First-principles data

| Formula | Symmetry | Functional | Remark | Magnetic moment [μB per atom] |
|---|---|---|---|---|
| monoclinic Ag2TiO3 | C2/c | DFT-r2SCAN | - | 0.00 |
| tetragonal Ag2HgSiSe4 | I-4 | DFT-r2SCAN | - | 0.00 |
| tetragonal LaZrIr | P4/nmm | DFT-r2SCAN | - | 0.00 |
| monoclinic Ba4AsSBr2 | P2/m | r2SCAN+rVV10 | - | 0.00 |
| tetragonal BiAl2Se4 | P4/nnc | r2SCAN+rVV10 | - | 0.00 |
| monoclinic GeVF5 | C2/c | r2SCAN+U | the magnetic order is undecided | 0.29 |
| hexagonal Zr5CdPb3 | P63/mcm | DFT-r2SCAN | - | 0.00 |
| monoclinic Ti8C4N3 | C2/m | DFT-PBEsol | - | 0.00 |
| orthorhombic Cu2ZnSnSe2S2 | Pmn21 | DFT-r2SCAN | - | 0.00 |
| triclinic Bi3AsTe3S3 | P1 | rev-vdW-DF2 | - | 0.00 |
| Hg2BeTe3 | Cmc21 | r2SCANh | - | 0.00 |
| orthorhombic Pd8CuSb2 | Immm | DFT-r2SCAN | - | 0.00 |
| YCu2Si2 | I4/mmm | DFT-PBEsol | - | 0.00 |
| tetragonal Nb5S4 | I4/m | DFT-r2SCAN | - | 0.00 |
| trigonal Ti4In2CO | P-3m1 | DFT-r2SCAN | the magnetic order is undecided | 0.00 |
| trigonal Sc3AsSe2 | P-3m1 | DFT-r2SCAN | - | 0.00 |